| Crystal | Method | Remark | Gate dielectric density [g/cm^3] | Relative permittivity of the insulating film at optical frequencies |
|---|---|---|---|---|
| a-Al0.6Hf0.4O1.03N0.44–4H-SiC interface | DFT-r2SCAN | a learned potential made the glass | 6.05 | 3.97 |
| a-Sc0.8Al0.2O1.5–GaN interface | DFT-r2SCAN | a learned potential made the glass | 3.49 | 3.84 |
| amorphous Al0.6Hf0.4O1.7 on GaN | DFT-r2SCAN | a learned potential made the glass | 5.74 | 3.25 |
| a-Ta0.9Nb0.1O2.5–GaN interface | DFT-r2SCAN | a learned potential made the glass | 6.32 | 3.93 |
| a-Zn0.9Hf0.1O1.1–GaN interface | DFT-r2SCAN | a learned potential made the glass | 5.95 | 4.16 |
| a-Ge2Sc2O7–4H-SiC interface | DFT-r2SCAN | a learned potential made the glass | 3.80 | 3.32 |
| a-B2O3–GaN interface | DFT-r2SCAN | a learned potential made the glass | 1.55 | 1.93 |
| a-Ba2Y2O5–GaN interface | DFT-r2SCAN | a learned potential made the glass | 4.92 | 3.53 |
| a-Ta0.9Al0.1O2.4–4H-SiC interface | DFT-r2SCAN | a learned potential made the glass | 6.53 | 3.79 |
| a-Al0.7Ga0.3O1.5–GaN interface | DFT-r2SCAN | a learned potential made the glass | 3.42 | 2.77 |
| amorphous B2Si2O7 on 4H-SiC | DFT-r2SCAN | a learned potential made the glass | 1.89 | 2.02 |
| a-Ta0.7Mg0.3O2.05–4H-SiC interface | DFT-r2SCAN | a learned potential made the glass | 6.28 | 3.55 |
| a-B2Hf2O7–GaN interface | DFT-r2SCAN | a learned potential made the glass | 5.60 | 3.05 |
| amorphous Hf0.7Sc0.3O1.13N0.48 on GaN | DFT-r2SCAN | a learned potential made the glass | 8.12 | 5.14 |
| amorphous Al0.6Mg0.4O1.3 on GaN | DFT-r2SCAN | a learned potential made the glass | 2.86 | 2.67 |
| a-AlYO3–4H-SiC interface | DFT-r2SCAN | a learned potential made the glass | 4.06 | 3.22 |